According to r2SCAN meta-GGA, the Y–vacancy pair moving on the Ga sublattice in gallia (β-phase, -3 charge state) (remark: r2SCAN's barrier changed by +0.34 eV from the smaller supercell to the larger, so it may not be converged in the cell's size; In r2SCAN a form with the empty site further from the guest, or the host further rearranged, lies up to 0.2 eV below the lowest compact form; this method missed its lab check) has an activation energy for migration along [0 1 0] of 1.85 eV.

According to HSE06 hybrid DFT, Sn2(BF4)F3 (101) in Pnma, #62 (terminated by 2 F over B, from the bulk band edges) has an electron affinity (EA) of 2.20 eV.

At the HSE06 hybrid DFT level, a (10-12)-oriented surface of cadmium zinc telluride (CdZnTe2) in P3m1, #156 (terminated by half a layer of Te over Cd, from the bulk band edges) shows an electron affinity (EA) of 4.17 eV.

According to r2SCAN meta-GGA, a (111)-oriented surface of chromium molybdenum oxide (CrMoO4) in Cmm2, #35 (terminated by half a layer of Cr over O and MoO) has a height of occupied surface states above the valence-band maximum (VBM) of 0.65 eV and a directionally averaged tensile surface stress of -0.8 N/m.

At the r2SCAN with HSE06 band edges level, Sr on Rb's site in RbHfF5 in Cmce (remark: further charges may be stable) shows a ZPL position for hole capture by a center of charge 0 of 7.31 eV, a reorganization energy for hole capture by the q = 0 defect of 1.55 eV, an avg. phonon energy (h⁺ capture at q = 0) of 56 meV, a Huang–Rhys factor S (lower bound, hole capture, q = 0) of 27.6, a ΔEb (classical, nonradiative hole capture, q = 0) of 5.33 eV and a peak emission energy Eem for hole capture at charge 0 (if radiative) of 5.76 eV.

At the r2SCAN meta-GGA level, a dilute Ir solute in epsilon-tungsten semicarbide (remark: it replaces W; with a chemical potential of 0.0 eV for the replaced atom) shows a solution enthalpy referenced to the pure solute element of 1.10 eV.

At the r2SCAN meta-GGA level, a (001)-oriented surface of La2AuGaAl6 intermetallic in P4mm, #99 (terminated by La over Al) shows a vacuum work function of 2.48 eV.

According to r2SCAN meta-GGA, the (11-20) surface of AlCr3VS8 in R3m (ending in half a plane of Cr2S4 over AlCrVS4, from the bulk band edges) has an electron affinity (EA) of 5.51 eV.

At the r2SCAN with HSE06 band edges level, Sb_{Si} in diruthenium trisilicide in Pbcn, #60 (crystallographic site 8d, x/a = 0.13, y/b = 0.4, z/c = 0.4) (remark: further charges may be stable) shows a (+1/0) level relative to the valence band maximum of 1.09 eV and a (+1/0) level's depth below the conduction band minimum of 0.01 eV.

According to r2SCAN meta-GGA, half-Heusler DyNiBi (111) (terminated by Bi over Ni and, on the other side, terminated by Dy over Ni) has a mean surface excess energy per unit area of 1.50 J m-2 and an average of the principal surface stresses (mean of both faces, tension positive) of 1.4 N/m.

At the r2SCAN meta-GGA level, a self-trapped hole in LaInS3 in Pnma shows an E_trap of 0.14 eV, an energy level above the valence band maximum of 0.61 eV and an energy cost of the lattice distortion of 0.47 eV.

According to r2SCAN with HSE06 band edges, P_{Si} in Ag4CdSi2S7 in Cc, #9 (4a position with (x, y, z) = (0.14, 0.19, 0.72)) has a (+1/0) level relative to the valence band maximum of 1.41 eV, a (+1/0) level's depth below the conduction band minimum of 0.97 eV, a (0/−1) level relative to the valence band maximum of 1.42 eV and a (0/−1) level's depth below the conduction band minimum of 0.96 eV.